Computed values

r2SCAN+rVV10 gives Ba5Sb4 (barium antimonide) in #64 an energy above hull of 0.0 meV/atom, a cohesive energy of 3.79 eV/atom, a density of 5.32 g/cm³ and a formation energy with spin-orbit coupling of -1.319 eV/atom. Measurements on Ba5Sb4 (Gd5Si4 type, Pnma) find a density of 5.37 g/cm³ (X-ray density, X-ray diffraction).
r2SCAN predicts that Ba2CmF8 in #12 has an energy above hull of 0.0 meV/atom, a cohesive energy of 5.25 eV/atom, a density of 6.48 g/cm³, a net moment of 6 μB per formula unit and a formation energy with spin-orbit coupling of -3.919 eV/atom.